First-principles data

When Zr3HfSi4 (Pm) is calculated with r2SCAN+SOC, the energy of formation is -0.95 eV per atom. When Be5Zn (F-43m) is calculated with MACE-MPA-0 (machine-learned potential), the bulk modulus is 119 GPa.